First-principles data

r2SCAN+rVV10//rev-vdW-DF2 run on adlayer of cod on Al/Cu-terminated θ-CuAl2(101), 1.88 nm² cell, cod: 1,5-cyclooctadiene (remark: not checked against measurements; the surface itself rearranges; a forced packing, past saturation) finished: mean adsorption energy per adsorbate (negative if bound) (3.7 per nm²) = -0.49 eV